DFT results

| Formula | Symmetry | Theory | Elastic constant C44 [GPa] | Highest zone-centre vibration of the computed cell [cm⁻¹] | Poisson's ratio (Hill average) | Longitudinal speed of sound in a polycrystal [km/s] | Transverse speed of sound in a polycrystal [km/s] | Elastic Debye temperature [K] |
|---|---|---|---|---|---|---|---|---|
| CrCoSi | P6_3/mmc, #194 | PET-OMat-S (machine-learned potential) | 46.98 | 383.4 | 0.336 | 6.501 | 3.235 | 480.4 |